* diamond cubic Si, F in an interstitial position paired with a substitutional Au dopant, charge +1, Cs but nearly C3v symmetry, local vibrational mode: the only one found about its light atoms, mainly a stretch of Si-F: r²SCAN (remark: further local modes may be missing) isotope shift of the harmonic wavenumber (³⁰Si in place of ²⁸Si at a Si 1.62 Å from the defect's F) -10.3 cm-1
* α-quartz SiO2 (P3221), B on Si's site next to S on O's site, charge -1, C1 symmetry, local vibrational mode: the highest of 2, in a phonon gap: r²SCAN (remark: its lab check passed, but had no case like this) isotope shift of the harmonic wavenumber (¹⁰B in place of ¹¹B at the defect's B) 20.5 cm-1
* alpha-GaN, H in an interstitial position paired with substitutional Ge on the Ga site, charge 0, Cs symmetry, local vibrational mode: the 3rd highest of 3: r²SCAN isotope shift of the harmonic wavenumber (D in place of the defect's H) -335.4 cm-1, harmonic H/D wavenumber ratio (D in place of the defect's H) 1.358
* 4H-SiC (P63mc), O in an interstitial position paired with H in an interstitial position, 4H polytype, charge +1, Cs symmetry, local vibrational mode: the 7th highest of 7, in a phonon gap: r²SCAN (remark: its lab check passed, but had no case like this) isotope shift of the harmonic wavenumber (¹⁸O in place of ¹⁶O at the defect's O) -9.0 cm-1
* monoclinic HfO2, substitutional C on the O site paired with substitutional Ba on the Hf site, charge +2, at a 3-fold site of O, C1 symmetry, local vibrational mode: the 2nd highest of 3, mainly a stretch of O-C: r²SCAN (remark: its lab check passed, but had no case like this; the structure may be metastable in r2SCAN) isotope shift of the harmonic wavenumber (¹³C in place of ¹²C at the defect's C) -30.8 cm-1, isotope shift of the harmonic wavenumber (¹⁸O in place of ¹⁶O at an O 1.33 Å from the defect's C) -18.4 cm-1
* β-Si3N4, substitutional C on the Si site paired with substitutional C on the N site, charge 0, Cs symmetry, local vibrational mode: the highest of 3, in a phonon gap: r²SCAN (remark: its lab check passed, but had no case like this; may lie within the host's longitudinal optical band) isotope shift of the harmonic wavenumber (¹³C in place of ¹²C at both of the defect's C) -3.1 cm-1, isotope shift of the harmonic wavenumber (¹⁵N in place of ¹⁴N at an N 1.55 Å from the defect's C) -3.2 cm-1
* 2H-WS2 (P63/mmc), interstitial H next to interstitial H, 2H polytype, at the measured lattice, charge 0, C2h symmetry, local vibrational mode: the 2nd highest of 5, mainly a rattling of the whole H2 molecule: r²SCAN isotope shift of the harmonic wavenumber (D in place of H at both of the defect's H) -192.3 cm-1, harmonic H/D wavenumber ratio (D in place of H at both of the defect's H) 1.359
* α-Al2O3, substitutional C on the O site, charge -2, C1 symmetry, local vibrational mode: the 2nd highest of 2: r²SCAN (remark: its lab check passed, but had no case like this; may lie within the host's longitudinal optical band) isotope shift of the harmonic wavenumber (¹³C in place of ¹²C at the defect's C) -22.5 cm-1